* Ruddlesden-Popper Ba2ZrS4: r2SCAN, of the electrons alone, at long wavelengths birefringence Δn 0.136, index of refraction 2.535
* Rb2LiBiF6 [P4/mmm]: HSE06, of the electrons alone, at long wavelengths birefringence Δn 0.057, index of refraction 1.521
* LiZr3O5N [#156]: HSE06, of the electrons alone, at long wavelengths birefringence Δn 0.251, index of refraction 2.230
* Sc2Cl3 [C2/m]: r2SCAN, of the electrons alone, at long wavelengths birefringence Δn 0.934, index of refraction 2.659
* BaMg2F6 [Fm-3m]: HSE06, of the electrons alone, at long wavelengths birefringence Δn 0.000, index of refraction 1.430
* SnS2 [R-3m]: r2SCAN, of the electrons alone, at long wavelengths birefringence Δn 0.465, index of refraction 2.588; vs expt.: SnS2 (CdI2 type, P-3m1): size of the birefringence 0.69 (single crystal, at 690 nm); SnS2 (P-3m1): refractive index 2.16 (at 589 nm, least principal value)
* KLaTe2 [#166]: r2SCAN, of the electrons alone, at long wavelengths birefringence Δn 0.347, index of refraction 2.379
* GaTeCl [#58]: r2SCAN, of the electrons alone birefringence Δn 0.526, index of refraction 2.346
* Rb2AuAs [#63]: r2SCAN, of the electrons alone, at long wavelengths birefringence Δn 0.638, index of refraction 2.480
* BiSbS2I2 [P21/m]: r2SCAN, of the electrons alone birefringence Δn 0.801, index of refraction 2.971
* MgBe2Cl6 [#5]: r2SCAN, of the electrons alone, at long wavelengths birefringence Δn 0.025, index of refraction 1.674
* NaMoO3F [#7]: HSE06, of the electrons alone, at long wavelengths birefringence Δn 0.305, index of refraction 1.736
* PbTaF7 [#11]: HSE06, of the electrons alone, at long wavelengths birefringence Δn 0.032, index of refraction 1.627
* SbCl5 [P63/mmc]: r2SCAN, of the electrons alone birefringence Δn 0.088, index of refraction 1.691
* Ba2SeCl2 [#115]: r2SCAN, of the electrons alone birefringence Δn 0.043, index of refraction 1.913
* chalcopyrite CaGeN2: r2SCAN, of the electrons alone, at long wavelengths birefringence Δn 0.081, index of refraction 2.281
* hexagonal La2O2S [#164]: HSE06, of the electrons alone, at long wavelengths birefringence Δn 0.015, index of refraction 2.148; vs expt.: refractive index 2.2 (hexagonal, single crystal)
* CsBi3S5 [Pnma]: r2SCAN, of the electrons alone, at long wavelengths birefringence Δn 0.457, index of refraction 2.924
* Tl2PdAs2Se6 [P-3]: r2SCAN, of the electrons alone, at long wavelengths birefringence Δn 0.559, index of refraction 4.159
* Be(BF4)F [#24]: r2SCAN, of the electrons alone, at long wavelengths birefringence Δn 0.001, index of refraction 1.293
* Tl2SeI2Br4 [I4/m]: r2SCAN, of the electrons alone birefringence Δn 0.179, index of refraction 2.541
* K2ZnTe2 [Ibam]: r2SCAN, of the electrons alone, at long wavelengths birefringence Δn 0.221, index of refraction 2.130
* LiZrPtTl [#216]: r2SCAN, of the electrons alone, at long wavelengths birefringence Δn 0.000, index of refraction 4.250
* VO2F [#9]: r2SCAN, of the electrons alone, at long wavelengths birefringence Δn 0.506, index of refraction 2.267